DFT results

Compound; Symmetry; Case; Method; Remark; Result; observed
CdSnSe2; P4/mmm; on the lattice of CdHgSe2; HSE06; -; lowest optical phonon at the zone centre (negative if imaginary) 44.92 cm⁻¹; -
Al5As3Ga2P4; R3m; -; PBEsol; -; "lowest optical phonon at the zone centre (negative if imaginary) 42.75 cm⁻¹; mean lattice thermal conductivity at 300 K 28.85 W/(m K); lattice thermal conductivity across the c axis at 300 K 34.58 W/(m K); lattice thermal conductivity along the c axis at 300 K 17.40 W/(m K); mean lattice thermal conductivity at 300 K with a single isotope of each element 29.13 W/(m K)"; -
KLa2NbO6 (potassium lanthanum niobium oxide); C2/m; +2% (001) biaxial strain, out-of-plane dimension fixed; HSE06; -; lowest optical phonon at the zone centre (negative if imaginary) 79.04 cm⁻¹; -
Ba2LaRuO6; R-3; +2% uniaxial strain along [11-20], other dimensions held; HSE06; not the ground state; lowest optical phonon at the zone centre (negative if imaginary) 38.83 cm⁻¹; -
HfO2; Pmn21; +1.12% shear strain between [100] and [010]; PBEsol; -; "lowest optical phonon at the zone centre (negative if imaginary) 116.0 cm⁻¹; mean electronic relative permittivity 5.113; long-wavelength refractive index (mean over directions) 2.261"; unstrained HfO2 (phase not stated): electronic permittivity 4 (from refractive index squared), refractive index 1.95 (infrared)
ZnHg3SeTe3; R3m; -; PET-OMat-S (machine-learned potential); -; lowest optical phonon at the zone centre (negative if imaginary) 18.89 cm⁻¹; -
Cd5NiO6; C2/m; -; PET-OMat-S (machine-learned potential); -; lowest optical phonon at the zone centre (negative if imaginary) 82.37 cm⁻¹; -
TiBiS2 (titanium bismuth sulfide); P-6m2; -; LDA; -; lowest optical phonon at the zone centre (negative if imaginary) 44.11 cm⁻¹; -
BeHSbSr; P3m1; -; r²SCAN; -; "lowest optical phonon at the zone centre (negative if imaginary) 121.4 cm⁻¹; mean electronic relative permittivity 8.548; long-wavelength refractive index (mean over directions) 2.924; birefringence (extraordinary less ordinary index) -0.332"; -
SrSiF6; Fm-3m; -; LDA; -; "lowest optical phonon at the zone centre (negative if imaginary) -27.78 cm⁻¹; mean electronic relative permittivity 1.838; long-wavelength refractive index (mean over directions) 1.356; birefringence (extraordinary less ordinary index) 0.000"; -
Bi2O2Se; I4/mmm; +4.5% shear strain between [001] and [110]; HSE06; -; lowest optical phonon at the zone centre (negative if imaginary) 28.82 cm⁻¹; -
pyrochlore Lu2O7V2; -; -; r²SCAN; -; lowest optical phonon at the zone centre (negative if imaginary) -72.82 cm⁻¹; -
intermetallic V2Co; I4/mcm; -; vdW-DF-cx; -; lowest optical phonon at the zone centre (negative if imaginary) 163.7 cm⁻¹; -
SrCa5P3At3; Cm; at 6 GPa; r²SCAN; -; "lowest optical phonon at the zone centre (negative if imaginary) 64.21 cm⁻¹; mean electronic relative permittivity 6.168; long-wavelength refractive index (mean over directions) 2.483"; -
Y2NBi; P4/nmm; -1% biaxial strain in the (110) plane; PET-OMAD-S (machine-learned potential); -; lowest optical phonon at the zone centre (negative if imaginary) 51.53 cm⁻¹; -
AlCLaO; P63mc; -; PBEsol; -; "lowest optical phonon at the zone centre (negative if imaginary) 83.73 cm⁻¹; mean electronic relative permittivity 8.705; mean lattice thermal conductivity at 300 K 8.554 W/(m K); lattice thermal conductivity across the c axis at 300 K 6.986 W/(m K); mean lattice thermal conductivity at 300 K with a single isotope of each element 8.556 W/(m K); long-wavelength refractive index (mean over directions) 2.950"; -